## monoclinic CoNi₄Pt₃ [C2/m]
DFT (r2SCAN) results
DOS at EF with SOC: 0.75 per eV per atom
cohesion energy calculated with SO coupling: 4.85 eV atom⁻¹

## tetragonal Ag₂AuSnTe₄ [I-42m]
r2SCAN+rVV10 results
DOS at EF with SOC: 0.46 per eV per atom

## hexagonal CaAgSn [P-6m2]
DFT (r2SCAN) results
DOS at EF with SOC: 0.21 per eV per atom

## orthorhombic Sc₂Au₄Zn₅ [Fmmm]
DFT (r2SCAN) results
DOS at EF with SOC: 0.28 per eV per atom

## rhombohedral Ca₂Y₂Pt₃ [R-3m]
DFT (r2SCAN) results
DOS at EF with SOC: 0.64 per eV per atom
cohesion energy calculated with SO coupling: 5.01 eV atom⁻¹

## FeCoPt3 [P21/m]
DFT (r2SCAN) results
DOS at EF with SOC: 0.41 per eV per atom
cohesion energy calculated with SO coupling: 5.14 eV atom⁻¹

## tetragonal SrRh₂Sn₂ [P4/nmm]
DFT (r2SCAN) results
DOS at EF with SOC: 0.49 per eV per atom

## hexagonal HfCrGe [P-62m]
DFT (r2SCAN) results
DOS at EF with SOC: 0.46 per eV per atom

## Sc8CP3Te3 [R-3m]
DFT (r2SCAN) results
DOS at EF with SOC: 0.78 per eV per atom

## monoclinic Hf₂PtAu [P2₁/m]
DFT (r2SCAN) results
DOS at EF with SOC: 0.59 per eV per atom

## tetragonal Sr₂Pt₄Zn₃Sb [P-4m2]
DFT (r2SCAN) results
DOS at EF with SOC: 0.34 per eV per atom

## Li2AuSb [F-43m]
DFT (r2SCAN) results
DOS at EF with SOC: 0.05 per eV per atom

## monoclinic Co₂PdTa₄Se₁₂ [C2/m]
r2SCAN+rVV10 results
DOS at EF with SOC: 0.06 per eV per atom

## tetragonal IrPdIn₂ [P4/mmm]
DFT (r2SCAN) results
DOS at EF with SOC: 0.22 per eV per atom

## orthorhombic PaTcSiH₂ [Cmcm]
DFT (r2SCAN) results
DOS at EF with SOC: 0.56 per eV per atom

## NiPt2Cu4 [P1]
DFT (r2SCAN) results
DOS at EF with SOC: 0.63 per eV per atom
cohesion energy calculated with SO coupling: 4.41 eV atom⁻¹

## monoclinic La₃Ce₂ThP₆ [C2/m]
r2SCAN+rVV10 results
DOS at EF with SOC: 0.48 per eV per atom

## orthorhombic Sr₃Au₂Zn [Pnma]
DFT (r2SCAN) results
DOS at EF with SOC: 0.57 per eV per atom

## GdNi2Hg [Pmma]
DFT (r2SCAN) results
DOS at EF with SOC: 0.67 per eV per atom

## monoclinic Ca₂PtAs₂ [C2/m]
DFT (r2SCAN) results
DOS at EF with SOC: 0.30 per eV per atom

## monoclinic Th₃B₂C₃ [P2/m]
DFT (r2SCAN) results
DOS at EF with SOC: 0.27 per eV per atom

## rhombohedral LaRhPt₂ [R-3m]
DFT (r2SCAN) results
DOS at EF with SOC: 0.62 per eV per atom
cohesion energy calculated with SO coupling: 5.73 eV atom⁻¹

## Sr2Ag3Sn6 [P-62m]
DFT (r2SCAN) results
DOS at EF with SOC: 0.36 per eV per atom

## RhPtGa2 [P4/mmm]
DFT (r2SCAN) results
DOS at EF with SOC: 0.30 per eV per atom